Relaxed structures from a DFT study of In on Sn's site next to In on Sn's site in SnO2 (P42/mnm)

They can include metastable forms and reference structures, such as a clean host or a free molecule. Learned potentials proposed many of the starting structures, and made any amorphous part.

A periodic cell (In2O80Sn38, net moment 2 μB), relaxed in HSE06:
120
Lattice="9.5091 -4.7546 -6.3757 -4.7546 -9.5091 6.3757 -9.5091 4.7546 -6.3757" pbc="T T T"
O 0.894 -0.905 -11.159
O -1.462 -1.453 -9.555
O -3.295 1.436 -9.551
O 1.418 -3.276 -9.546
O -5.731 0.977 -8.092
O -3.828 -5.697 -7.975
O -0.872 -3.911 -7.961
Sn -2.276 -2.482 -7.969
Sn 2.338 -2.343 -7.961
O -3.816 -0.938 -8.037
O 0.903 -0.894 -7.974
O 3.792 -3.795 -7.911
O -3.337 -3.29 -6.458
O -1.479 -1.409 -6.459
O -3.301 -8.053 -6.368
O -1.422 -6.25 -6.386
O 3.319 -6.232 -6.375
Sn -4.746 -4.75 -6.383
Sn 0.072 -4.833 -6.367
Sn 4.758 -4.758 -6.374
O 1.436 -3.291 -6.382
O 6.207 -3.293 -6.372
O -6.188 -1.511 -6.378
In -4.932 0.176 -6.369
O -8.039 1.453 -6.375
O -3.263 1.455 -6.382
O -5.691 -8.576 -4.778
O -0.921 -8.592 -4.783
O 3.86 -8.6 -4.776
Sn 2.413 -7.168 -4.776
Sn -7.133 -7.121 -4.78
Sn -2.367 -7.128 -4.783
Sn 7.13 -7.125 -4.779
O -3.813 -5.669 -4.79
O 0.995 -5.72 -4.76
O 5.664 -5.657 -4.773
O -0.841 -3.95 -4.799
O -5.665 -3.842 -4.781
O 3.792 -3.8 -4.837
In -2.282 -2.472 -4.787
Sn -7.126 -2.401 -4.792
Sn 2.328 -2.347 -4.792
O -8.567 -0.928 -4.795
O 0.876 -0.913 -4.791
Sn -7.172 2.414 -4.764
O -3.854 -0.898 -4.719
O -5.745 0.984 -4.651
Sn 4.679 -4.675 -3.264
O -1.492 -10.927 -3.169
Sn -4.766 -9.486 -3.187
Sn -0.008 -9.506 -3.185
Sn 4.765 -9.527 -3.184
O -3.297 -8.05 -3.195
O 1.47 -8.07 -3.183
O 6.22 -8.056 -3.182
O -6.215 -6.198 -3.193
O -1.437 -6.233 -3.18
O 3.353 -6.236 -3.165
Sn -9.517 -4.753 -3.191
Sn -4.732 -4.755 -3.186
Sn 0.025 -4.783 -3.181
O -8.044 -3.31 -3.193
O 1.431 -3.279 -3.198
O -10.95 -1.474 -3.189
O -6.176 -1.474 -3.202
Sn -9.483 -0.033 -3.2
Sn -0.026 0.009 -3.184
O -3.3 1.437 -3.195
O -3.32 -3.312 -3.131
O -1.45 -1.421 -3.133
Sn -4.833 0.077 -3.107
Sn 2.375 -11.878 -1.592
O 0.903 -10.448 -1.597
O -0.914 -8.582 -1.59
O 3.819 -8.618 -1.609
O -5.672 -8.546 -1.61
Sn 2.378 -7.156 -1.584
Sn -7.125 -7.104 -1.587
Sn -2.375 -7.14 -1.591
O -8.599 -5.68 -1.599
O -3.833 -5.7 -1.588
O 0.943 -5.684 -1.585
O -5.676 -3.861 -1.586
O -10.432 -3.843 -1.594
O -0.911 -3.839 -1.594
Sn -11.887 -2.393 -1.595
Sn -7.104 -2.412 -1.595
Sn -2.381 -2.369 -1.605
Sn 2.342 -2.34 -1.609
O -8.536 -0.951 -1.61
O -3.854 -0.897 -1.589
O 0.917 -0.89 -1.58
Sn 4.733 -14.242 0.001
O 3.296 -10.955 0.003
O -1.494 -10.931 0.003
Sn -4.788 -9.489 -0.008
Sn -0.01 -9.519 0.001
O -3.301 -8.059 0.002
O 1.451 -8.083 0.002
O -10.96 -6.226 0.002
O -6.204 -6.186 0.007
O -1.451 -6.213 0.002
Sn -9.512 -4.758 0.002
Sn -4.729 -4.762 0
Sn -0.002 -4.749 -0.003
O -8.04 -3.32 0.002
O -3.297 -3.288 0.008
O -1.47 -1.442 0.007
O 0.905 -10.447 1.598
O -5.691 -8.574 1.594
O -0.912 -8.58 1.592
Sn -7.135 -7.12 1.586
Sn -2.374 -7.141 1.593
O -8.6 -5.683 1.6
O -3.819 -5.682 1.599
O -0.916 -3.835 1.601
O -1.491 -10.93 3.166
O -3.301 -8.062 3.184
O -6.219 -6.212 3.184
O -5.674 -8.554 4.79

A periodic cell (In2O80Sn38, charge -1, net moment 1 μB), relaxed in HSE06:
120
Lattice="9.5091 -4.7546 -6.3757 -4.7546 -9.5091 6.3757 -9.5091 4.7546 -6.3757" pbc="T T T"
O 0.92 -0.915 -11.062
O -1.435 -1.462 -9.573
O 1.43 -3.31 -9.503
O -3.322 1.474 -9.549
O -3.839 -5.674 -7.974
O -0.929 -3.843 -7.962
O 3.839 -3.845 -7.972
Sn -2.364 -2.39 -7.97
Sn 2.37 -2.366 -7.981
O -3.812 -0.93 -7.986
O 0.896 -0.888 -7.961
O -5.677 0.911 -7.962
O -3.253 -8.024 -6.363
O -1.442 -6.183 -6.378
O 3.3 -6.215 -6.376
Sn -4.757 -4.759 -6.376
Sn 0.016 -4.753 -6.379
Sn 4.755 -4.753 -6.379
O -3.294 -3.312 -6.38
O 1.457 -3.291 -6.375
O 6.213 -3.297 -6.375
O -6.194 -1.481 -6.388
O -1.446 -1.466 -6.378
Sn -4.725 -0.035 -6.384
O -8.088 1.452 -6.434
O -3.308 1.461 -6.377
O -0.921 -8.572 -4.773
O 3.84 -8.577 -4.782
Sn -7.144 -7.123 -4.774
Sn -2.369 -7.112 -4.789
Sn 2.378 -7.138 -4.783
Sn 7.115 -7.144 -4.789
O -3.836 -5.67 -4.775
O 0.928 -5.684 -4.783
O 5.668 -5.675 -4.774
O -5.678 -3.835 -4.784
O -0.91 -3.843 -4.781
O 3.833 -3.833 -4.79
Sn -7.125 -2.371 -4.783
Sn -2.362 -2.401 -4.778
Sn 2.382 -2.374 -4.784
O -3.793 -0.962 -4.785
O -8.574 -0.915 -4.784
O 0.926 -0.92 -4.786
O -5.602 0.808 -4.784
In -7.031 2.279 -4.785
O -5.712 -8.554 -4.703
Sn -0.009 -9.513 -3.184
Sn 4.747 -9.509 -3.189
O -3.296 -8.066 -3.193
O 1.458 -8.063 -3.191
O 6.21 -8.055 -3.186
O -6.226 -6.192 -3.175
O -1.46 -6.206 -3.19
O 3.297 -6.215 -3.187
Sn -4.76 -4.751 -3.185
Sn 0.015 -4.76 -3.188
Sn -9.518 -4.744 -3.193
Sn 4.74 -4.745 -3.184
O -8.053 -3.298 -3.197
O -3.299 -3.313 -3.179
O 1.474 -3.318 -3.204
O -6.194 -1.481 -3.178
O -1.452 -1.474 -3.191
O -10.961 -1.44 -3.187
Sn -9.497 0.008 -3.184
Sn -4.724 -0.034 -3.183
O -3.328 1.475 -3.196
O -1.442 -10.932 -3.128
Sn -4.839 -9.422 -3.115
O 0.926 -0.919 -1.663
Sn 2.363 -11.87 -1.606
O 0.935 -10.407 -1.581
O -0.907 -8.558 -1.585
O 3.832 -8.589 -1.594
Sn -7.167 -7.097 -1.584
Sn -2.371 -7.127 -1.592
Sn 2.371 -7.141 -1.596
O -3.846 -5.694 -1.596
O 0.911 -5.702 -1.599
O -8.586 -5.642 -1.599
O -0.937 -3.864 -1.61
O -10.412 -3.797 -1.61
O -5.684 -3.84 -1.591
Sn -11.883 -2.37 -1.591
Sn -7.138 -2.386 -1.592
Sn -2.362 -2.391 -1.588
Sn 2.358 -2.356 -1.595
O -8.589 -0.938 -1.589
O -3.819 -0.934 -1.584
O -5.715 -8.547 -1.531
In 4.679 -14.185 -0.055
O -10.964 -6.172 -0.058
O -1.459 -10.956 -0.001
O 3.301 -10.969 0.002
Sn -4.753 -9.507 0.022
Sn -0.006 -9.501 0.001
O 1.457 -8.054 0.007
O -3.298 -8.043 0.003
O -6.23 -6.192 0.009
O -1.456 -6.196 0.003
Sn -4.763 -4.761 0
Sn -9.537 -4.747 -0.002
Sn 0.009 -4.74 -0.004
O -8.056 -3.306 0.004
O -3.316 -3.322 -0.005
O -1.473 -1.507 0.017
O 0.919 -10.422 1.591
O -5.684 -8.581 1.59
O -0.922 -8.575 1.59
Sn -7.15 -7.129 1.595
Sn -2.373 -7.116 1.597
O -8.606 -5.675 1.587
O -3.84 -5.675 1.596
O -0.926 -3.839 1.599
O -1.436 -10.973 3.172
Sn -4.753 -9.506 3.183
O -3.291 -8.036 3.178
O -6.243 -6.169 3.169
O -5.726 -8.532 4.667

A periodic cell (In2O80Sn38, charge -2), relaxed in HSE06:
120
Lattice="9.5091 -4.7546 -6.3757 -4.7546 -9.5091 6.3757 -9.5091 4.7546 -6.3757" pbc="T T T"
O 0.899 -0.894 -11.077
O 1.449 -3.343 -9.477
O -1.483 -1.457 -9.548
O -3.333 1.479 -9.549
O -3.829 -5.661 -7.976
O -0.942 -3.842 -7.959
O 3.836 -3.845 -7.956
Sn -2.383 -2.379 -7.969
Sn 2.378 -2.372 -7.974
O -3.841 -0.927 -7.964
O 0.916 -0.908 -7.951
O -5.683 0.91 -7.975
O -8.076 1.431 -6.455
In -4.75 -9.51 -6.368
O -3.251 -7.995 -6.384
O -1.436 -6.183 -6.368
O 3.299 -6.219 -6.374
Sn -4.755 -4.761 -6.374
Sn 4.762 -4.759 -6.378
Sn 0.007 -4.747 -6.375
O -3.302 -3.304 -6.374
O 1.458 -3.297 -6.368
O 6.203 -3.292 -6.377
O -6.209 -1.468 -6.384
O -1.457 -1.457 -6.376
Sn -4.762 0.003 -6.371
O -3.295 1.456 -6.381
O -0.905 -8.581 -4.773
O 3.826 -8.589 -4.782
Sn -7.129 -7.136 -4.775
Sn -2.375 -7.137 -4.786
Sn 2.372 -7.138 -4.783
Sn 7.135 -7.132 -4.786
O -3.831 -5.665 -4.775
O 0.927 -5.68 -4.783
O 5.663 -5.68 -4.774
O -5.676 -3.827 -4.784
O -0.916 -3.827 -4.781
O 3.83 -3.84 -4.789
Sn -7.13 -2.367 -4.782
Sn -2.375 -2.379 -4.779
Sn 2.379 -2.373 -4.783
O -8.589 -0.925 -4.784
O -3.821 -0.941 -4.784
O 0.923 -0.914 -4.79
O -5.647 0.874 -4.785
In -7.144 2.393 -4.778
O -5.72 -8.541 -4.704
Sn -4.76 -9.5 -3.194
Sn -0.002 -9.525 -3.179
Sn 4.75 -9.508 -3.19
O 1.459 -8.065 -3.19
O 6.199 -8.055 -3.192
O -3.291 -8.027 -3.17
O -6.229 -6.178 -3.175
O -1.45 -6.203 -3.197
O 3.296 -6.218 -3.189
Sn -9.503 -4.758 -3.19
Sn -4.759 -4.753 -3.187
Sn 0.006 -4.754 -3.191
Sn 4.746 -4.75 -3.184
O -8.048 -3.3 -3.196
O -3.306 -3.305 -3.186
O 1.473 -3.323 -3.21
O -6.21 -1.468 -3.181
O -1.462 -1.465 -3.194
O -10.958 -1.438 -3.188
Sn -9.494 0.013 -3.18
Sn -4.762 0.005 -3.195
O -3.315 1.471 -3.194
O -1.404 -10.956 -3.101
O 0.941 -0.935 -1.68
Sn 2.39 -11.893 -1.598
O 0.96 -10.411 -1.579
O -5.681 -8.577 -1.585
O -0.895 -8.559 -1.58
O 3.832 -8.585 -1.593
Sn -7.134 -7.127 -1.595
Sn -2.365 -7.121 -1.594
Sn 2.37 -7.139 -1.595
O -8.56 -5.652 -1.6
O -3.836 -5.676 -1.593
O 0.905 -5.706 -1.604
O -0.949 -3.861 -1.613
O -10.399 -3.8 -1.615
O -5.683 -3.834 -1.592
Sn -11.873 -2.364 -1.59
Sn -7.139 -2.384 -1.592
Sn -2.383 -2.383 -1.59
Sn 2.366 -2.364 -1.599
O -8.599 -0.947 -1.581
O -3.845 -0.93 -1.605
O -10.936 -6.189 -0.079
O -1.448 -10.962 0.008
O 3.3 -10.957 0.001
Sn -4.754 -9.503 -0.001
Sn 0.007 -9.512 0
O 1.46 -8.055 0.007
O -3.292 -8.041 0.003
O -6.21 -6.209 0.003
O -1.453 -6.195 0.003
Sn -9.528 -4.761 -0.007
Sn -4.76 -4.76 0.001
Sn 0.011 -4.734 -0.007
O -8.054 -3.309 0.003
O -3.326 -3.319 0.003
O -1.514 -1.498 -0.006
O 0.934 -10.425 1.591
O -5.679 -8.582 1.586
O -0.911 -8.58 1.591
Sn -7.141 -7.132 1.593
Sn -2.367 -7.122 1.596
O -8.583 -5.672 1.587
O -3.837 -5.678 1.595
O -0.926 -3.842 1.6
O -1.426 -10.979 3.166
Sn -4.755 -9.502 3.194
O -3.286 -8.034 3.178
O -6.224 -6.186 3.173
O -5.698 -8.556 4.711

A periodic cell (In2O80Sn38, net moment 2 μB), relaxed in DD-r2SCAN (24.3% exact exchange):
120
Lattice="9.4416 -4.7208 -6.343 -4.7208 -9.4416 6.343 -9.4416 4.7208 -6.343" pbc="T T T"
O 0.889 -0.9 -11.103
O 1.406 -3.254 -9.498
O -1.45 -1.441 -9.505
O -3.273 1.422 -9.503
O -5.693 0.972 -8.056
O -3.786 -0.931 -7.995
O -3.798 -5.659 -7.935
O -0.865 -3.885 -7.922
O 3.764 -3.767 -7.871
Sn -2.257 -2.465 -7.928
Sn 2.322 -2.327 -7.921
O 0.899 -0.889 -7.934
O -1.408 -6.206 -6.354
Sn -4.712 -4.718 -6.352
O -3.314 -3.27 -6.427
O 1.425 -3.27 -6.351
O -1.465 -1.398 -6.428
O -3.241 1.441 -6.351
O -3.279 -7.998 -6.337
O 3.299 -6.186 -6.344
Sn 0.072 -4.799 -6.336
Sn 4.726 -4.726 -6.342
O 6.162 -3.272 -6.34
O -6.139 -1.5 -6.347
In -4.902 0.18 -6.338
O -7.982 1.44 -6.343
O -5.652 -8.514 -4.754
O -0.916 -8.531 -4.76
O 3.832 -8.538 -4.753
Sn -7.082 -7.071 -4.757
Sn -2.349 -7.077 -4.759
Sn 2.397 -7.118 -4.752
Sn 7.081 -7.075 -4.755
O -3.783 -5.632 -4.767
O -0.836 -3.922 -4.777
O -5.625 -3.814 -4.757
O 3.764 -3.771 -4.815
In -2.266 -2.454 -4.764
Sn -7.074 -2.384 -4.769
Sn 2.312 -2.33 -4.769
O -8.503 -0.923 -4.772
O 0.873 -0.908 -4.768
O 0.991 -5.68 -4.736
O 5.627 -5.62 -4.749
O -3.823 -0.894 -4.7
Sn -7.121 2.397 -4.74
O -5.706 0.978 -4.623
Sn 4.645 -4.641 -3.25
O -1.479 -10.847 -3.154
Sn 4.733 -9.46 -3.168
Sn -4.732 -9.419 -3.171
Sn -0.007 -9.438 -3.17
O -3.274 -7.996 -3.18
O 1.459 -8.015 -3.168
O 6.175 -8 -3.165
O -6.168 -6.153 -3.178
O -1.423 -6.188 -3.165
Sn -9.449 -4.719 -3.176
Sn -4.698 -4.723 -3.171
Sn 0.025 -4.748 -3.166
O -7.988 -3.289 -3.178
O 1.419 -3.257 -3.183
O -10.869 -1.463 -3.173
O -6.127 -1.464 -3.186
Sn -9.413 -0.035 -3.185
Sn -0.024 0.01 -3.169
O -3.277 1.423 -3.18
O 3.333 -6.191 -3.15
O -3.298 -3.291 -3.115
O -1.437 -1.409 -3.118
Sn -4.797 0.075 -3.091
Sn 2.358 -11.793 -1.586
O 0.899 -10.376 -1.59
O 3.791 -8.556 -1.602
O -5.632 -8.483 -1.603
O -0.908 -8.519 -1.583
Sn -7.074 -7.054 -1.58
Sn -2.357 -7.09 -1.584
Sn 2.362 -7.105 -1.577
O -3.803 -5.662 -1.581
O -8.536 -5.642 -1.592
O 0.94 -5.645 -1.578
O -10.36 -3.816 -1.586
O -5.636 -3.833 -1.579
O -0.905 -3.809 -1.586
Sn -11.801 -2.377 -1.588
Sn -7.052 -2.396 -1.588
Sn -2.362 -2.353 -1.598
Sn 2.325 -2.322 -1.602
O -8.471 -0.947 -1.603
O -3.823 -0.894 -1.582
O 0.912 -0.884 -1.573
Sn 4.699 -14.14 0
O -1.48 -10.852 0.002
O 3.274 -10.876 0.002
Sn -0.009 -9.451 0
Sn -4.753 -9.422 -0.009
O -3.278 -8.003 0.002
O 1.44 -8.027 0.001
O -10.879 -6.183 0.001
O -1.438 -6.167 0.001
O -6.158 -6.141 0.006
Sn -9.444 -4.725 0
Sn -4.694 -4.729 -0.001
Sn -0.001 -4.716 -0.004
O -7.984 -3.298 0.001
O -3.274 -3.267 0.007
O -1.457 -1.43 0.006
O 0.9 -10.375 1.589
O -5.652 -8.512 1.585
O -0.906 -8.518 1.582
Sn -7.084 -7.069 1.577
Sn -2.356 -7.091 1.583
O -8.537 -5.645 1.59
O -3.788 -5.643 1.59
O -0.91 -3.806 1.593
O -1.478 -10.851 3.148
O -3.278 -8.007 3.166
O -6.172 -6.165 3.167
O -5.635 -8.491 4.765

A periodic cell (In2O80Sn38, charge -1, net moment 1 μB), relaxed in DD-r2SCAN (24.3% exact exchange):
120
Lattice="9.4416 -4.7208 -6.343 -4.7208 -9.4416 6.343 -9.4416 4.7208 -6.343" pbc="T T T"
O 0.916 -0.912 -11.008
O 1.417 -3.29 -9.455
O -1.42 -1.453 -9.525
O -3.299 1.46 -9.501
O -3.809 -5.638 -7.935
O -0.924 -3.817 -7.923
O 3.81 -3.817 -7.932
Sn -2.347 -2.374 -7.931
Sn 2.354 -2.351 -7.942
O -3.782 -0.927 -7.947
O 0.892 -0.885 -7.922
O -5.638 0.904 -7.922
O -6.147 -1.471 -6.357
Sn -4.691 -0.036 -6.353
O -8.032 1.438 -6.403
O -3.231 -7.972 -6.331
O 3.28 -6.171 -6.345
O -1.431 -6.14 -6.346
Sn -4.722 -4.727 -6.344
Sn 0.016 -4.721 -6.348
Sn 4.723 -4.722 -6.348
O -3.272 -3.292 -6.349
O 1.446 -3.271 -6.344
O 6.168 -3.277 -6.344
O -1.434 -1.456 -6.347
O -3.286 1.447 -6.346
O 3.813 -8.515 -4.759
Sn -7.092 -7.073 -4.751
Sn -2.352 -7.063 -4.766
Sn 2.363 -7.088 -4.76
Sn 7.065 -7.095 -4.765
O -3.807 -5.633 -4.752
O 0.923 -5.647 -4.76
O 5.63 -5.638 -4.75
O -5.638 -3.807 -4.761
O -0.905 -3.816 -4.758
O 3.805 -3.806 -4.767
Sn -7.073 -2.355 -4.76
Sn -2.344 -2.386 -4.755
Sn 2.366 -2.359 -4.761
O -3.763 -0.958 -4.761
O -8.512 -0.913 -4.761
O 0.923 -0.917 -4.763
O -5.564 0.801 -4.761
In -6.98 2.262 -4.762
O -5.672 -8.493 -4.679
O -0.916 -8.51 -4.749
Sn -0.007 -9.446 -3.169
Sn 4.714 -9.443 -3.174
O -3.273 -8.014 -3.178
O 1.447 -8.009 -3.177
O 6.165 -8.002 -3.171
O -1.447 -6.162 -3.175
O 3.277 -6.17 -3.172
O -6.179 -6.148 -3.16
Sn -9.45 -4.712 -3.177
Sn -4.726 -4.718 -3.17
Sn 0.015 -4.729 -3.173
Sn 4.707 -4.713 -3.17
O -7.996 -3.278 -3.182
O -3.276 -3.292 -3.164
O 1.462 -3.299 -3.189
O -6.147 -1.471 -3.163
O -1.439 -1.463 -3.177
O -10.882 -1.43 -3.172
Sn -9.43 0.005 -3.169
Sn -4.691 -0.035 -3.167
O -3.306 1.462 -3.18
O -1.429 -10.854 -3.112
Sn -4.805 -9.356 -3.099
O 0.922 -0.917 -1.657
Sn 2.346 -11.786 -1.6
O 0.93 -10.335 -1.574
O -0.902 -8.497 -1.579
O 3.803 -8.529 -1.587
Sn -2.354 -7.078 -1.585
Sn 2.355 -7.092 -1.588
Sn -7.115 -7.048 -1.577
O -3.817 -5.657 -1.589
O 0.907 -5.665 -1.592
O -8.522 -5.604 -1.592
O -10.339 -3.77 -1.603
O -5.645 -3.813 -1.584
O -0.932 -3.836 -1.604
Sn -11.8 -2.356 -1.584
Sn -7.087 -2.371 -1.585
Sn -2.343 -2.374 -1.581
Sn 2.343 -2.343 -1.587
O -8.526 -0.936 -1.582
O -3.788 -0.93 -1.577
O -5.675 -8.486 -1.524
In 4.646 -14.086 -0.058
O -10.883 -6.127 -0.06
O -1.447 -10.878 -0.002
O 3.281 -10.891 0.001
Sn -4.719 -9.441 0.021
Sn -0.005 -9.434 0
O -3.276 -7.99 0.001
O 1.446 -8 0.006
O -1.444 -6.152 0.001
O -6.183 -6.148 0.008
Sn -9.468 -4.713 -0.004
Sn -4.728 -4.729 -0.001
Sn 0.008 -4.709 -0.005
O -7.999 -3.285 0.003
O -3.293 -3.301 -0.007
O -1.459 -1.497 0.016
O 0.915 -10.351 1.582
O -5.645 -8.52 1.58
O -0.917 -8.514 1.58
Sn -7.099 -7.081 1.586
Sn -2.356 -7.068 1.587
O -8.543 -5.638 1.577
O -3.81 -5.638 1.586
O -0.922 -3.812 1.59
O -1.423 -10.895 3.155
Sn -4.719 -9.441 3.165
O -3.269 -7.984 3.16
O -6.197 -6.125 3.151
O -5.687 -8.471 4.639

A periodic cell (In2O80Sn38, charge -2), relaxed in DD-r2SCAN (24.3% exact exchange):
120
Lattice="9.4416 -4.7208 -6.343 -4.7208 -9.4416 6.343 -9.4416 4.7208 -6.343" pbc="T T T"
In 0.004 -0.004 -12.679
O 0.895 -0.893 -11.019
O -1.471 -1.446 -9.498
O -3.313 1.465 -9.5
O 1.436 -3.324 -9.427
O -3.801 -5.624 -7.935
O -0.939 -3.816 -7.917
O 3.806 -3.818 -7.913
Sn -2.368 -2.364 -7.928
Sn 2.36 -2.357 -7.933
O -3.814 -0.924 -7.923
O 0.91 -0.906 -7.909
O -5.645 0.903 -7.935
O -3.233 -7.942 -6.352
O -6.164 -1.457 -6.352
O -8.022 1.416 -6.423
O 3.277 -6.174 -6.341
O -1.427 -6.14 -6.335
Sn -4.721 -4.729 -6.341
Sn 0.005 -4.715 -6.342
Sn 4.728 -4.728 -6.345
O -3.281 -3.284 -6.341
O 1.444 -3.278 -6.335
O 6.155 -3.272 -6.344
O -1.446 -1.447 -6.343
Sn -4.73 0.002 -6.338
O -3.275 1.442 -6.349
O 3.796 -8.527 -4.758
Sn -7.08 -7.086 -4.75
Sn -2.361 -7.089 -4.761
Sn 2.354 -7.089 -4.758
Sn 7.085 -7.082 -4.761
O -3.803 -5.628 -4.75
O 0.921 -5.644 -4.758
O -5.638 -3.799 -4.759
O -0.913 -3.8 -4.756
O 3.8 -3.813 -4.764
Sn -7.08 -2.352 -4.758
Sn -2.36 -2.364 -4.755
Sn 2.361 -2.358 -4.758
O -8.528 -0.923 -4.759
O -3.794 -0.937 -4.759
O 0.917 -0.912 -4.765
O -5.61 0.868 -4.76
In -7.093 2.373 -4.754
O -5.682 -8.481 -4.678
O -0.902 -8.519 -4.748
O 5.624 -5.644 -4.749
Sn -0.002 -9.457 -3.163
Sn -4.726 -9.436 -3.177
Sn 4.716 -9.442 -3.173
O -3.272 -7.974 -3.152
O 1.446 -8.011 -3.173
O 6.152 -8.001 -3.176
O -1.44 -6.159 -3.181
O 3.273 -6.174 -3.172
O -6.184 -6.134 -3.159
Sn -9.436 -4.725 -3.174
Sn -4.726 -4.721 -3.17
Sn 0.004 -4.722 -3.174
Sn 4.711 -4.719 -3.168
O -7.993 -3.28 -3.18
O -3.286 -3.284 -3.17
O 1.46 -3.304 -3.193
O -6.165 -1.457 -3.164
O -1.451 -1.453 -3.178
O -10.88 -1.428 -3.172
Sn -9.43 0.01 -3.163
Sn -4.73 0.004 -3.178
O -3.295 1.458 -3.177
O -1.392 -10.878 -3.083
O 0.936 -0.932 -1.674
Sn 2.37 -11.809 -1.589
O 0.955 -10.339 -1.571
O -5.644 -8.516 -1.576
O -0.891 -8.497 -1.571
O 3.802 -8.524 -1.584
Sn -7.085 -7.078 -1.587
Sn -2.35 -7.072 -1.585
Sn 2.352 -7.089 -1.587
O 0.898 -5.67 -1.596
O -8.498 -5.614 -1.591
O -3.808 -5.639 -1.585
O -10.328 -3.772 -1.606
O -5.645 -3.806 -1.583
O -0.946 -3.833 -1.604
Sn -11.792 -2.35 -1.582
Sn -7.09 -2.368 -1.583
Sn -2.366 -2.366 -1.582
Sn 2.35 -2.351 -1.59
O -8.539 -0.945 -1.573
O -3.817 -0.927 -1.597
O -10.856 -6.145 -0.08
O -1.437 -10.884 0.008
O 3.277 -10.879 0.001
Sn -4.722 -9.437 0
Sn 0.005 -9.445 0
O -3.272 -7.988 0.003
O 1.448 -8.001 0.007
O -6.165 -6.165 0.003
O -1.443 -6.151 0.004
Sn -9.461 -4.727 -0.007
Sn -4.727 -4.727 0.001
Sn 0.008 -4.704 -0.007
O -7.999 -3.289 0.003
O -3.304 -3.297 0.004
O -1.502 -1.486 -0.006
O 0.928 -10.354 1.583
O -5.642 -8.521 1.578
O -0.908 -8.519 1.583
Sn -7.092 -7.083 1.586
Sn -2.352 -7.073 1.588
O -8.521 -5.634 1.579
O -3.809 -5.641 1.587
O -0.923 -3.815 1.592
O -1.414 -10.901 3.15
Sn -4.722 -9.436 3.177
O -3.266 -7.981 3.162
O -6.179 -6.141 3.157
O -5.661 -8.495 4.686

A periodic cell (In2O80Sn38, charge -2), relaxed in r2SCAN:
120
Lattice="9.5192 -4.7596 -6.4013 -4.7596 -9.5192 6.4013 -9.5192 4.7596 -6.4013" pbc="T T T"
In 0.004 -0.003 -12.795
O 0.901 -0.899 -11.123
O -1.484 -1.458 -9.586
O -3.34 1.479 -9.588
O 1.451 -3.349 -9.517
O -3.833 -5.67 -8.008
O -0.945 -3.848 -7.991
O 3.837 -3.85 -7.987
Sn -2.387 -2.383 -8.001
Sn 2.379 -2.377 -8.006
O -3.846 -0.93 -7.996
O 0.917 -0.913 -7.983
O -5.692 0.91 -8.007
O -8.086 1.431 -6.478
O -3.259 -8.009 -6.41
O -1.439 -6.191 -6.393
O 3.303 -6.226 -6.399
Sn -4.76 -4.768 -6.4
Sn 0.005 -4.754 -6.401
Sn 4.766 -4.766 -6.404
O -3.307 -3.31 -6.399
O 1.457 -3.303 -6.393
O 6.207 -3.298 -6.402
O -6.216 -1.47 -6.41
O -1.458 -1.459 -6.402
Sn -4.769 0.002 -6.396
O -3.301 1.455 -6.407
O -0.909 -8.59 -4.792
O 3.828 -8.598 -4.801
Sn -7.138 -7.145 -4.794
Sn -2.38 -7.148 -4.805
Sn 2.373 -7.148 -4.802
Sn 7.143 -7.14 -4.805
O -3.835 -5.674 -4.794
O 0.927 -5.689 -4.802
O 5.669 -5.689 -4.792
O -5.684 -3.831 -4.803
O -0.919 -3.832 -4.8
O 3.832 -3.845 -4.808
Sn -7.138 -2.371 -4.801
Sn -2.379 -2.383 -4.798
Sn 2.38 -2.378 -4.802
O -8.599 -0.928 -4.803
O -3.826 -0.944 -4.803
O 0.924 -0.918 -4.808
O -5.658 0.876 -4.804
In -7.152 2.393 -4.797
O -5.727 -8.553 -4.725
Sn -4.765 -9.513 -3.207
Sn -0.003 -9.537 -3.192
Sn 4.754 -9.519 -3.203
O 1.458 -8.077 -3.202
O 6.204 -8.066 -3.205
O -3.298 -8.039 -3.182
O -6.236 -6.185 -3.188
O -1.453 -6.211 -3.21
O 3.299 -6.225 -3.202
Sn -9.514 -4.765 -3.203
Sn -4.765 -4.76 -3.199
Sn 0.005 -4.761 -3.203
Sn 4.75 -4.757 -3.197
O -8.059 -3.307 -3.209
O -3.312 -3.311 -3.199
O 1.473 -3.33 -3.222
O -6.216 -1.469 -3.193
O -1.463 -1.466 -3.206
O -10.97 -1.44 -3.201
Sn -9.506 0.011 -3.192
Sn -4.769 0.005 -3.208
O -3.322 1.471 -3.206
O -1.406 -10.97 -3.116
O 0.942 -0.938 -1.685
Sn 2.391 -11.907 -1.604
O 0.962 -10.423 -1.585
O -5.689 -8.587 -1.592
O -0.898 -8.568 -1.586
O 3.834 -8.595 -1.599
Sn -7.143 -7.137 -1.601
Sn -2.369 -7.13 -1.6
Sn 2.371 -7.148 -1.601
O -8.568 -5.659 -1.605
O -3.84 -5.685 -1.599
O 0.904 -5.715 -1.61
O -0.953 -3.866 -1.619
O -10.412 -3.804 -1.621
O -5.69 -3.838 -1.598
Sn -11.888 -2.369 -1.596
Sn -7.148 -2.388 -1.598
Sn -2.385 -2.386 -1.596
Sn 2.368 -2.369 -1.604
O -8.61 -0.952 -1.587
O -3.849 -0.933 -1.612
O -10.949 -6.198 -0.077
O -1.45 -10.975 0.008
O 3.303 -10.97 0.001
Sn -4.76 -9.515 -0.001
Sn 0.006 -9.523 0
O -3.298 -8.053 0.003
O 1.46 -8.066 0.007
O -6.217 -6.217 0.003
O -1.455 -6.202 0.004
Sn -9.54 -4.767 -0.007
Sn -4.766 -4.766 0.001
Sn 0.009 -4.741 -0.007
O -8.065 -3.316 0.003
O -3.33 -3.324 0.004
O -1.513 -1.497 -0.006
O 0.935 -10.438 1.597
O -5.687 -8.592 1.593
O -0.914 -8.59 1.598
Sn -7.15 -7.141 1.6
Sn -2.371 -7.131 1.603
O -8.593 -5.68 1.594
O -3.841 -5.687 1.602
O -0.929 -3.847 1.607
O -1.427 -10.992 3.18
Sn -4.761 -9.514 3.207
O -3.292 -8.046 3.192
O -6.231 -6.193 3.186
O -5.705 -8.567 4.733
